First-principles data

(101)-oriented alpha-cristobalite SiO2 with a silanol number of 4.9 OH/nm2 (all single silanols), reaction O-Si(OMe)3* + H2O → O-Si(OH)(OMe)2* + MeOH (co-reactant's ligand exchange; following O-H* + Si(OMe)4 → O-Si(OMe)3* + MeOH; the grafted Si is bonded to one O of the surface), lateral cell size 1.63 nm² by RPBE//r2SCAN+rVV10 (remark: r2SCAN+rVV10 missed its lab check on barriers; a higher saddle may lie on the way) → energy barrier relative to the adsorbed reactants 1.65 eV, ΔETS (vs. separated reactants) 1.27 eV, backward activation energy from the adsorbed product complex 1.30 eV